Simulation summary

trigonal Al1 O4 Sb1 [P3_221] | DFT (PBEsol) | volume 15.3 Å³/atom
orthorhombic Au1 Cu1 Pd4 Sn2 [Amm2] | DFT (PBE) | electronic density of states near the Fermi level (within about 0.2 eV) 0.405 states/eV per atom